Task: estimate the PET-OMat-S (machine-learned potential) result for tetragonal PbMgSe2 (P4/mmm, #123) (ordered, space group P-1, 67% unlike pairs).
Answer: shear modulus (VRH average) 29.65 GPa, E_VRH 75.14 GPa, maximum phonon frequency at Γ (simulation cell) 206.0 cm⁻¹, energy difference ΔE with respect to the C2/m ordered configuration 70.15 meV atom⁻¹, Voigt-Reuss-Hill Poisson ratio ν_VRH 0.267 and aggregate compressional wave velocity VP 3.885 km s⁻¹

Q: What does r2SCAN meta-GGA give for hexagonal MoPt3 (P63/mmc, #194)?
A: The density of electronic states g(E) within roughly 0.2 eV on either side of the Fermi level is 0.677 states/eV per atom.

Q: What does GAM give for tetragonal Sr2Cu2MgO2Se2 (I4/mmm, #139)?
A: The E_form is -1.3 eV per atom.

Task: estimate the PBEsol+D3 result for tetragonal CHN (I4mm, #107).
Answer: electron effective mass m* 1.26 m₀